First-principles data

According to r2SCAN+D3(BJ)-ATM, TiLi2N2 (P-3m1, trigonal) has a lowest optical phonon frequency at Γ (imaginary shown as negative) of 124.4 cm^-1, an average ε∞ of 8.819 and a long-wavelength index of refraction (isotropic average) of 2.970.